Simulation summary

| Crystal | Space group | Method | net magnetization [Bohr magnetons per atom] |
|---|---|---|---|
| γ-Sr₃WO₆ | - | r2SCAN | 0.00 |
| CO2 | I-42d | PBE | 0.00 |